Computed values

Mn2CoSb (Cmcm) was studied in r2SCAN, where its density equals 7.63 g/cm^3, its cohesive energy equals 3.49 eV atom⁻¹ and its electronic density of states at the Fermi level N(EF) equals 0.54 per eV per atom.
Within r2SCAN, Mn3O(CN2)2 (R3m, no. 160) is found to have a density of 3.73 g/cm^3, a ΔE vs. competing phases of 51 meV per atom and a cohesive energy of 5.28 eV atom⁻¹.
GdAc2O4Br (P4/mmm, no. 123) was studied in r²SCAN+rVV10 (remark: the magnetic order is undecided), where its magnetic moment per atom equals 0.9 μ_B/atom.
Within r2SCAN, CuMgMn3Ti3O12 (P1) (remark: the magnetic order is undecided) is found to have a largest site-resolved magnetic moment of 3.87 μB, a magnetisation μ0M of 0.00 T and a lowest energy among non-FM spin configurations, referenced to FM of -24 meV per magnetic atom.
SrLa3Fe4O12 (Pm, no. 6) was studied in r²SCAN+U, where its largest site-resolved magnetic moment equals 3.81 μB, its magnetisation μ0M equals 0.00 T, its modulus of the electron spin polarization P(EF) equals 0.0 % and its lowest energy among non-FM spin configurations, referenced to FM equals -80 meV per magnetic atom.
Within HSEsol, Cs3Sb2I6Cl3 (P-3m1, no. 164) is found to have a calculated electronic band gap of 2.0 eV.
Within r2SCAN, Sr3CdTiN4 (P4/nmm) is found to have a ΔHf of -1.0 eV atom⁻¹.
MnNi6Al (P4/mmm, no. 123) was studied in PBEsol, where its ΔHf equals -0.3 eV atom⁻¹.
Y2O2Se (P-3m1, no. 164) was studied in PBE, where its density equals 5.48 g/cm^3, its ΔE vs. competing phases equals -74 meV per atom and its cohesive energy equals 6.56 eV atom⁻¹.
RbP3O8 (P1, no. 1) was studied in r2SCAN, where its cell volume per atom equals 19 Å^3/atom.
Within r²SCAN+rVV10, CsPdBr3 (Pm-3m, no. 221) is found to have an energy required to release solid Br of 0.73 eV per Br atom and a weight loss as bromine in the first decomposition step of 33.4 %.
Within r²SCAN+U, Ba3FeOsO7 (Amm2) is found to have a cell volume per atom of 18 Å^3/atom.